DFT results

crystal & symmetry & case & theory & remark & result \\
\hline
tetragonal ordered AlAs$_{0.5}$P$_{0.5}$ & P-4m2, tetragonal & uniaxial strain ε = -3% along [001] & DFT-LDA & - & energy relative to the unstrained cell 4.587 meV/atom; uniaxial stress, positive in tension -2.213 GPa \\
cubic MoGe & P2$_{1}$3, cubic & under biaxial strain of +2% in the (001) plane & MACE-MPA-0 (machine-learned potential) & - & energy relative to the unstrained cell 7.558 meV/atom; mean in-plane stress, positive in tension 3.973 GPa \\
ZrTi7N4 & Cm & +2% biaxial strain in the (001) plane, other dimensions held & PET-OMat-S (machine-learned potential) & - & energy relative to the unstrained cell 12.49 meV/atom; mean in-plane stress, positive in tension 7.955 GPa \\
LuBa2Cu3O6 & P4/mmm & -1.6% biaxial strain in the (001) plane & r2SCAN meta-GGA & doubtful & energy relative to the unstrained cell 7.344 meV/atom \\
WS$_{2}$ & - & two-dimensional crystal, uniaxial strain ε$_{xx}$ = -0.5%, x ∥ shortest lattice vector & MACE-MPA-0 (machine-learned potential) & - & energy relative to the unstrained cell 0.332 meV/atom; uniaxial stress, positive in tension -0.730 N/m \\
monoclinic LuTa$_{3}$O$_{9}$ & P2$_{1}$/m, monoclinic & biaxially strained by -2.25% in the (100) plane, cell otherwise fixed & r2SCAN meta-GGA & - & energy relative to the unstrained cell 16.72 meV/atom; mean in-plane stress, positive in tension -9.550 GPa \\
La2LuAlO6 & C2/m & +1.6% uniaxial strain along [001] & MACE-MPA-0+D3(BJ) (machine-learned potential) & - & energy relative to the unstrained cell 2.646 meV/atom; uniaxial stress, positive in tension 4.235 GPa \\
tetragonal LiSrGaP$_{2}$ & I-4m2, tetragonal & uniaxial strain ε = +1% along [110] & SevenNet-l3i5 (machine-learned potential) & - & energy relative to the unstrained cell 0.345 meV/atom; uniaxial stress, positive in tension 0.539 GPa \\
trigonal ordered HgS$_{0.5}$Se$_{0.5}$ & P3m1, trigonal & under biaxial strain of +1% in the (0001) plane & GGA-PBE & - & energy relative to the unstrained cell 1.583 meV/atom; mean in-plane stress, positive in tension 0.734 GPa \\
orthorhombic GeSi$_{5}$ & Imm2, orthorhombic & +2.4% shear deformation between [100] and [001] & PET-MAD-S 1.6 (machine-learned potential) & - & energy relative to the unstrained cell 2.729 meV/atom; shear stress 1.679 GPa \\
orthorhombic BaTiO$_{3}$ & - & under biaxial strain of -1% in the (010) plane & GGA-PBE & - & energy relative to the unstrained cell 2.436 meV/atom; mean in-plane stress, positive in tension -2.916 GPa \\
rhombohedral Zn$_{3}$GeO$_{4}$ & R3m, rhombohedral & under biaxial strain of +1% in the (0001) plane & rev-vdW-DF2 & - & energy relative to the unstrained cell 1.637 meV/atom; mean in-plane stress, positive in tension 2.262 GPa \\
triclinic YInGeSiO$_{7}$ & P1, triclinic & under biaxial strain of +2% in the (001) plane & GGA-PBE & - & energy relative to the unstrained cell 5.717 meV/atom; mean in-plane stress, positive in tension 3.570 GPa \\
cubic diamond (C) & - & uniaxial strain ε = -1% along [001] & MACE-MPA-0 (machine-learned potential) & - & energy relative to the unstrained cell 1.228 meV/atom; uniaxial stress, positive in tension -6.877 GPa \\
dyscrasite (Ag$_{3}$Sb) & Pmm2, orthorhombic & biaxially strained by +1.5% in the (001) plane, cell otherwise fixed & PET-OMAD-S (machine-learned potential) & - & energy relative to the unstrained cell 4.724 meV/atom; mean in-plane stress, positive in tension 2.559 GPa \\
rhombohedral Zn$_{2}$GaIn$_{3}$O$_{8}$ & R-3m, rhombohedral & under biaxial strain of -1.2% in the (0001) plane & GGA-PBEsol & - & energy relative to the unstrained cell 3.523 meV/atom; mean in-plane stress, positive in tension -3.518 GPa \\
orthorhombic ordered WGe$_{0.5}$Si$_{1.5}$ & Amm2, orthorhombic & under biaxial strain of -2.25% in the (001) plane & MACE-MPA-0 (machine-learned potential) & - & energy relative to the unstrained cell 27.84 meV/atom; mean in-plane stress, positive in tension -14.81 GPa \\
Li4Cl3Br & Cmmm & -1% uniaxial strain along [100] & revPBE & - & energy relative to the unstrained cell 0.286 meV/atom; uniaxial stress, positive in tension -0.430 GPa \\
monoclinic InNbO$_{2}$Te$_{2}$ & P2$_{1}$, monoclinic & uniaxial strain ε = +1% along [001] & PET-OMat-S (machine-learned potential) & - & energy relative to the unstrained cell 0.251 meV/atom; uniaxial stress, positive in tension 0.381 GPa \\
trigonal Te & P3121 & +1.5% biaxial strain in the (11-20) plane & r²SCAN+D3(BJ) & - & energy relative to the unstrained cell 2.639 meV/atom; mean in-plane stress, positive in tension 0.839 GPa \\
chalcopyrite CuInSe$_{2}$ & I-42d, tetragonal & uniaxial strain ε = +0.8% along [110] & PBE+D4 & - & energy relative to the unstrained cell 0.288 meV/atom; uniaxial stress, positive in tension 0.424 GPa \\
orthorhombic ordered Si$_{0.5}$Ge$_{0.5}$ & Pmma, orthorhombic & biaxially strained by +1% in the (001) plane, cell otherwise fixed & PET-OMat-S (machine-learned potential) & - & energy relative to the unstrained cell 2.323 meV/atom; mean in-plane stress, positive in tension 1.667 GPa \\
hcp Ru & P6$_{3}$/mmc, hexagonal & biaxially strained by +2% in the (0001) plane, cell otherwise fixed & EAM (force field) & - & energy relative to the unstrained cell 9.351 meV/atom; mean in-plane stress, positive in tension 5.612 GPa \\
tetragonal TaIrAl$_{2}$ & I-4m2, tetragonal & uniaxial strain ε = +1.2% along [110] & GGA-PBE & doubtful: it includes the strain energy of another functional's geometry & energy relative to the unstrained cell -0.556 meV/atom \\